compound  symmetry  system  theory  surface formation energy [J m-2]
molybdenum mononitride(100)  Pnma, orthorhombic  N termination above 2 Mo  r²SCAN  2.76
NbZnZr2(101)  P4/mmm, tetragonal  half a layer of Nb termination above Zr  r²SCAN  1.93
YPd2B2C  I4/mmm  (112) surface, ending in B over YPd2C  r²SCAN  1.31
C5CrTi4(0001)  R-3m, rhombohedral  half a layer of Cr termination above C  r²SCAN  3.14